Calculated properties

alpha-quartz SiO2
functional: WC
remark: doubtful: it includes the strain energy of another functional's geometry
relative total energy (P212121 phase taken as zero): -8.88 meV/atom

TiGaAl2Sb4 in P-4m2, tetragonal
functional: DFT-PBE
C13: 36.93 GPa
C33: 71.42 GPa
C44: 14.82 GPa
largest local spin magnetic moment μ_spin: 0.839 Bohr magnetons

Pt2Pd2GeSi in Pmmm, orthorhombic
functional: SevenNet-l3i5 (machine-learned potential)
K0: 164 GPa

InAlSb2 in P3m1, trigonal, [11-20] axis strained uniaxially by +2%
functional: DFT (LDA)
V/N: 31.2 Å^3/atom